AuMoTi2(110) surface [#123], 6.8 Å film by DFT-PBEsol → density of states N(E) averaged over approximately EF ± 0.2 eV 1.071 states/eV per atom
AuPtCa2 [#38] by MS-PBEl → density of states N(E) averaged over approximately EF ± 0.2 eV 0.333 states/eV per atom, mean Fermi velocity ⟨vF⟩ 7.105 10⁵ m/s
YTi2Rh3 [P4/mmm] by DFT-HSE06 → density of states N(E) averaged over approximately EF ± 0.2 eV 0.359 states/eV per atom
TaPd2 [Immm], (010) surface, 9.6 Å film by DFT-PBEsol → density of states N(E) averaged over approximately EF ± 0.2 eV 0.795 states/eV per atom
Zn6CuZr2, (0001)-oriented slab, about 11 Å thick (on the ordered crystal's own axes), with Mg for the outermost Zn by N12 → density of states N(E) averaged over approximately EF ± 0.2 eV 0.897 states/eV per atom
FeB-type LaSi [Pnma] by DFT-r2SCAN → density of states N(E) averaged over approximately EF ± 0.2 eV 0.815 states/eV per atom
Al5AgTi4(110) surface [#123], 8.0 Å film by r²SCAN+D3(BJ) → density of states N(E) averaged over approximately EF ± 0.2 eV 0.816 states/eV per atom
Ga5YLa4 [#123] by HSE12s → density of states N(E) averaged over approximately EF ± 0.2 eV 0.379 states/eV per atom
SnPd2Ca, (100)-oriented slab, about 8 Å thick (on the ordered crystal's own axes), with Ge for the outermost Sn by DFT-HSE06 → density of states N(E) averaged over approximately EF ± 0.2 eV 0.404 states/eV per atom
IrYSi(010) surface [#62], 8.4 Å film by DFT-PBEsol → density of states N(E) averaged over approximately EF ± 0.2 eV 0.554 states/eV per atom
Al3Ga2CuY3(10-10) surface [#189], 17.9 Å film by HSEsol → density of states N(E) averaged over approximately EF ± 0.2 eV 0.320 states/eV per atom
AlB2-type YB2(10-11) surface, 20.5 Å film by HSE12 → density of states N(E) averaged over approximately EF ± 0.2 eV 0.197 states/eV per atom
In2Pd5Ge(100) surface [#55], 8.4 Å film by r²SCAN+SOC → density of states N(E) averaged over approximately EF ± 0.2 eV 0.370 states/eV per atom
PtNb2(101) surface [#140], 12.0 Å film by MS1 → density of states N(E) averaged over approximately EF ± 0.2 eV 1.008 states/eV per atom
YbPb3, (111) film, about 8 Å thick by HISS → density of states N(E) averaged over approximately EF ± 0.2 eV 0.563 states/eV per atom
Sn2InPdBa, (100)-oriented slab, about 10 Å thick (on the ordered crystal's own axes) by DFT-HSE06 → density of states N(E) averaged over approximately EF ± 0.2 eV 0.451 states/eV per atom
ZnAu2Y3 [#123] by DFT-r2SCAN → density of states N(E) averaged over approximately EF ± 0.2 eV 0.578 states/eV per atom
Pt3Mn(0001) surface [#194], 4.5 Å film by HSEsol → density of states N(E) averaged over approximately EF ± 0.2 eV 0.369 states/eV per atom, near-EF spin polarization -2.63 %, max. atomic spin moment ms 4.448 μB
GaCr2C(11-20) surface [#160], 4.2 Å film by DFT-PBEsol → density of states N(E) averaged over approximately EF ± 0.2 eV 0.651 states/eV per atom, near-EF spin polarization 4.93 %
Ru2WNbTa2(100) surface [#65], 8.9 Å film by DFT-HSE06 → density of states N(E) averaged over approximately EF ± 0.2 eV 0.581 states/eV per atom
Mo3Ta2(0001) surface [#166], 13.9 Å film by DFT-HSE06 → density of states N(E) averaged over approximately EF ± 0.2 eV 0.561 states/eV per atom
Sc2SiSe(110) surface [#63], 7.6 Å film by MS0 → density of states N(E) averaged over approximately EF ± 0.2 eV 0.752 states/eV per atom
Mo4Nb(010) surface [#69], 9.0 Å film by DFT-HSE06 → density of states N(E) averaged over approximately EF ± 0.2 eV 0.690 states/eV per atom
BaCuCrAs2 [I-4m2], (100) surface, 4.1 Å film by MVS → density of states N(E) averaged over approximately EF ± 0.2 eV 0.285 states/eV per atom, near-EF spin polarization 100 %, max. atomic spin moment ms 3.463 μB
NbK2Cl2Br4(001) surface [#12], 11.8 Å film by DFT-PBEsol → density of states N(E) averaged over approximately EF ± 0.2 eV 1.040 states/eV per atom
Ga5Mn2Ti [#139] by DFT-HSE06 → density of states N(E) averaged over approximately EF ± 0.2 eV 0.225 states/eV per atom, near-EF spin polarization -35.63 %, max. atomic spin moment ms 3.509 μB
Al2Cu3Ti(10-10) surface [#194], 10.6 Å film by SG4 → density of states N(E) averaged over approximately EF ± 0.2 eV 0.620 states/eV per atom
IrRuLa4 [#65] by r²SCAN+SOC → density of states N(E) averaged over approximately EF ± 0.2 eV 0.642 states/eV per atom
Pt2CoZr [#139] by DFT-r2SCAN → density of states N(E) averaged over approximately EF ± 0.2 eV 0.405 states/eV per atom, mean Fermi velocity ⟨vF⟩ 4.931 10⁵ m/s, near-EF spin polarization -10.56 %, max. atomic spin moment ms 1.881 μB
Ga2Ni8Sb, (001)-oriented slab, about 11 Å thick (on the ordered crystal's own axes), with Pt for the outermost Ni by DFT-r2SCAN → density of states N(E) averaged over approximately EF ± 0.2 eV 0.815 states/eV per atom
AlCuBaSi2(100) surface [#119], 4.3 Å film by optB86b-vdW → density of states N(E) averaged over approximately EF ± 0.2 eV 0.525 states/eV per atom
In3AsS2(100) surface [#71], 7.9 Å film by DFT-PBEsol → density of states N(E) averaged over approximately EF ± 0.2 eV 0.165 states/eV per atom